{"formula": "Au₄PdSr", "sg": "P6̄m2", "case": "V_Au⁰ center (6-fold site), 36-atom host supercell", "xc": "hybrid DFT (HSE06)", "remark": "doubtful", "density of states within about 0.4 eV of the Fermi level [states/eV per atom]": 0.198}